First-principles data

We ran DFT-HSE06 on a neutral Zr monovacancy (VZr) in Zr₃InB in Pm3̄m (cell size N_atoms = 35) and found that its density of states within about 0.4 eV of the Fermi level is 0.428 states/eV per atom.